Formula  Space group  Case  Method  Remark  Result
rutile GeO₂  P4₂/mnm  (1 0 0) surface plane, film 11.2 angstroms in thickness  HSE06  -  electron affinity 6.2 eV
tetragonal CoPtNi  P4/nmm  -  PBEsol  doubtful  total magnetic moment per atom 0.9 μB per atom
tetragonal LiInO₂  -  (0 0 1) surface plane, film 4.6 angstroms in thickness  PBEsol  -  electron affinity 4.7 eV
cubic Li₂AuGe  F-43m  neutral antisite Au on the Li sublattice (next to 4 Ge and 4 Li), supercell size: 32 atoms  LAK  -  density of states within about 0.4 eV of the Fermi energy 0.220 states/eV per atom
trigonal MgZnPI  P3m1  (11-20) surface plane, film 8.5 angstroms in thickness  PBEsol  -  calculated minimum vertical band gap 1.668 eV
t-HfO₂  -  (1 0 0) surface plane, film 10.7 angstroms in thickness  RPBE  doubtful: it includes the strain energy of another functional's geometry  surface formation energy 0.7 J/m²
triclinic ordered GaSe₀.₂₅S₀.₇₅  P1  -  PBE+rVV10L  -  calculated largest spacing between adjacent energy levels near the Fermi level 1.175 eV; calculated occupied-unoccupied gap 1.175 eV
MnFeNi  P3m1  -  PBEsol  -  wavenumber of the lowest-lying optical phonon at the Brillouin zone centre (negative if imaginary) 123.2 cm^-1
SnS2  -  sheet  PBEsol  -  average in-plane Young's modulus Y_2D 70.22 N/m
W4Mo  R-3m  (0001) surface, 13.7 Å film  PW91  -  density of states within about 0.2 eV of the Fermi energy 0.574 states/eV per atom
rhombohedral LaAuO₂  R-3m  (11-20) surface plane, film 7.8 angstroms in thickness  PBE  doubtful  closest atom–atom distance 2.008 Å
tetragonal Li₄SrSe₂Br₂  P4/mmm  Sb substitutional on Se, 1 out of 8  PBEsol  -  ⟨d⟩ from the doped site to its 4 NNs 2.783 Å; relative change in volume per atom -0.372 %